compound  symmetry  case  method  remark  result
VNa2CsO4  I-42m, tetragonal  -  LDA  doubtful: it includes the strain energy of another functional's geometry  formation energy -2.4 eV per atom
Zr2SrBaO6  Amm2, orthorhombic  -2% biaxial strain parallel to (100)  mBJ  doubtful: the result may have an error that comes from the set-up or the analysis  electron effective mass 0.58 electron masses